DFT results

elementary step MoOBr4* + * → MoBr4* + O* on Mo3Si(110) with Si termination / harmonic transition-state theory on r2SCAN+rVV10//rev-vdW-DF2 (remark: the same calculation in rev-vdW-DF2 missed its lab check on barriers) / log10 of the forward rate coefficient in s⁻¹ at 200 °C 7.9 / log10 of the forward rate coefficient in s⁻¹ at 300 °C 8.8 / log10 of the forward rate coefficient in s⁻¹ at 400 °C 9.4 / log10 of the site-normalized backward rate constant in s⁻¹ at unit coverages, 300 °C 7.0 / log10 of the fraction of gas-phase collisions with the surface that lead to reaction at 300 °C 0.0
*CH2C(O)CHC(O)O → *CH2C(O)CHCO + *O over Cu(111) / rev-vdW-DF2 / C-O bond length in the transition state (breaking bond) 2.13 Å / magnitude of the imaginary vibrational wavenumber at the saddle point, slab kept rigid 243 cm-1 / net adsorbate charge at the transition state from Bader analysis -1.39 e / zero-point vibrational energy correction to the forward reaction barrier -0.06 eV
surface reaction AlH3(ads) + ScBr3(ads) → AlH3Br(ads) + ScBr2(ads) on Al/Sc-terminated Al3Sc(111) / harmonic transition-state theory on RPBE//rev-vdW-DF2 (remark: the saddle is only one stage's, and another may be higher; DFT didn't follow the whole path) / log₁₀(k1/s⁻¹), forward step, per site with θ = 1 for each adsorbed reactant, T = 200 °C 2.4 / log₁₀(k1/s⁻¹), forward step, per site with θ = 1 for each adsorbed reactant, T = 300 °C 4.4 / log₁₀(k1/s⁻¹), forward step, per site with θ = 1 for each adsorbed reactant, T = 400 °C 5.8
wurtzite AlN, B substituting for Al (B_Al), spin magnetic moments of 1 and 0 μB in charge states +1 and 0, respectively / HISS / total mass-weighted distortion ΔQ (+1/0) 3.17 amu^½ Å / ΔR_max between charge states +1 and 0 0.52 Å
V/N co-substituted polar orthorhombic Hf0.5Zr0.5O2, V at 12.5% of the cation sublattice and N at 6.25% of the anion sublattice, fully relaxed, one Hf14Zr14V4O60N4 special quasirandom structure (SQS), single-domain, x_1 along the long axis and x_3 along P, with P referenced to fluorite / hybrid DFT (HSE06) (remark: not checked against measurements; the polar phase is strongly distorted) / thin-film piezoelectric coefficient d33,f along c, substrate-clamped -6.37 pm/V
reaction HfCp(NH)* → HfCpN* + H* on Hf/N-terminated HfN(100) / r2SCAN+rVV10//rev-vdW-DF2 (remark: this method puts whole depositions too far uphill; the program warned about an electronic state) / reaction energy E_rxn, non-interacting separate adsorbates 0.34 eV
MoO2(HCl)(NH2)* dissociation to MoO2(NH2)* + HCl* on β-Mo2N(001) (Mo/N termination) / r2SCAN+rVV10//rev-vdW-DF2 (remark: this method puts whole depositions too far uphill; a bond is so stretched that an adsorbate may be little more than its pieces) / reaction energy E_rxn, non-interacting separate adsorbates -0.12 eV
WSi2 (space group I4/mmm, tetragonal), C11b-type, stress-relaxed (110)[1-11] shear, constant hydrostatic P = 8 GPa, stress and strain referenced to the unsheared crystal at P / DFT (r2SCAN) / relative volume change at 1.4% shear strain 0.0 % / relative volume change at 3.5% shear strain 0.1 % / relative volume change at 7% shear strain 0.3 % / relative volume change at 10.5% shear strain 0.6 % / relative volume change at 14% shear strain 1.1 % / relative volume change at 17.5% shear strain 1.7 %
electron-induced loss of a singly charged chlorine cation from gas-phase IrCl2(OH) leaving neutral IrCl(OH) and 2 free electrons / PBE0-D3(BJ)//ωB97X-D3(BJ) (remark: not checked against measurements; a ground state's spin is unsure) / reaction threshold energy from thermochemistry at 0 K 15.77 eV
Ar–Tl pair (neutral atoms, isolated), pair energy minus the sum of the isolated-atom energies, lowest state found / scalar-relativistic ωB97M-V (remark: not checked against measurements; lacks spin-orbit coupling, which matters here) / interatomic potential at 1.6 Å 18.78 eV / interatomic potential at 1.8 Å 9.388 eV / interatomic potential at 2 Å 4.745 eV / interatomic potential at 2.2 Å 2.393 eV / interatomic potential at 2.4 Å 1.182 eV / interatomic potential at 2.6 Å 0.559 eV
the gas-phase dissociative ionization e⁻ + GaMe2(OH) → GaMe2 + OH⁺ + 2 e⁻ / ωB97M-V//ωB97X-D3(BJ) (remark: not checked against measurements) / reaction threshold energy from thermochemistry at 0 K 17.62 eV
Sc in fcc Rh at the Σ = 11 symmetric tilt boundary, GB plane (113), rotation axis [1-10], on the Rh site under the strongest compression, 1 solute/0.84 nm² / DFT (r2SCAN) (remark: this method missed its lab check) / energy of the segregated solute minus that of the solute on a substitutional site in bulk Rh 0.02 eV